formula  functional  shortest distance to an V atom at the most stable adsorption site [angstrom]  z_ad − z_top(clean) at the lowest-energy site [angstrom]  Bader charge at the most stable site [e]  size of the adatom's Hirshfeld spin moment at its lowest-energy binding site [μ_B]
single titanium atom on the (110) face of vanadium  PBEsol  2.08  1.75  0.35  0.00